Calculated properties

Compound & Symmetry & Case & Functional & Remark & Result \\
\hline
Ni3Ti-type TiPd$_{3}$ & - & dilute Mo dopant & r²SCAN & it replaces Ti; with a chemical potential of -2.16 eV for the replaced atom & heat of solution from its element 0.76 eV \\
Fe7Al & I4/mmm & dilute Si solute & r²SCAN & it replaces Al; with a chemical potential of -0.83 eV for the replaced atom & heat of solution from its element -1.02 eV \\
tetragonal Cr$_{5}$Ge$_{3}$ & No. 140 & dilute As dopant & r²SCAN & it replaces Ge; with a chemical potential of -0.03 eV for the replaced atom & heat of solution from its element -0.34 eV \\
Fe2Si & P-3m1 & dilute As solute & r²SCAN & it replaces Si; with a chemical potential of -0.39 eV for the replaced atom & heat of solution from its element 1.06 eV \\
beta-Sn & - & dilute Zn dopant & r²SCAN & it replaces Sn & heat of solution from its element 0.38 eV; change of volume -12.0 Å³ per solute atom; strongest binding with a neighbouring vacancy 0.00 eV \\
C40 TaSi$_{2}$ & No. 180 & dilute Rh dopant & r²SCAN & it replaces Ta; with a chemical potential of -1.38 eV for the replaced atom & heat of solution from its element -0.33 eV \\
rhombohedral BaMo$_{6}$S$_{8}$ & No. 148 & dilute Mn dopant & r²SCAN & it replaces Ba; with a chemical potential of -4.17 eV for the replaced atom & heat of solution from its element -0.01 eV \\
rhombohedral Sb$_{8}$Te$_{9}$ & No. 166 & dilute Bi dopant & r2SCAN+rVV10 & it replaces Sb; with a chemical potential of -0.02 eV for the replaced atom & heat of solution from its element -0.34 eV \\